{"formula": "K₂CuBiBr₆", "sg": "Fm-3m, #225", "xc": "DFT-PBE", "density [g/cm³]": 4.090, "mean distance to the nearest neighbour [Å]": 2.920, "lattice constant a [Å]": 11.05, "mean distance from the Br site to its 2 nearest neighbours [Å]": 2.762}